crystal & symmetry & system & method & remark & result \\
\hline
Sr₂La₂CoTe₂O₁₂ & No. 148 & - & PBEsol+SOC & - & largest spin moment on one atom 2.547 μB; largest orbital moment on one atom, in size 0.159 μB \\
NaLa2TaO6 & R3 & neutral La vacancy (site 2 of 2), 30-atom cell & DFT (r2SCAN) & - & largest spin moment on one atom 0.354 μB \\
CsMnBiCl₆ & No. 149 & (11-20) surface, film thickness 13.7 Å & DFT (PBEsol) & - & largest spin moment on one atom 4.396 μB \\
CoTeO3 & Pnma & (100) surface, 12.0 Å film & r2SCAN+rVV10 & not the ground state & largest spin moment on one atom 2.645 μB \\